{"compound": "ZnInGaO4", "space_group": "R3m", "system": "Re on In's site, ordered model, charge +1, 3 unpaired electrons", "method": "PBEsol", "on-site spring constant k_min of rhenium in the most compliant direction [eV/Å²]": 23.0, "middle eigenvalue of the on-site force-constant matrix of Re [eV/Å²]": 34.1, "on-site IFC of Re (stiffest axis) [eV/Å²]": 34.1}